tantalum (Ta) [P42/mnm], He interstitial migration, at the highest-energy transition state for diffusion along [001], He coordinated by 5 Ta
functional: DFT-r2SCAN
shortest helium-tantalum distance: 2.01 Å
d(He–nearest ideal Ta site): 1.82 Å
He jump distance: 2.00 Å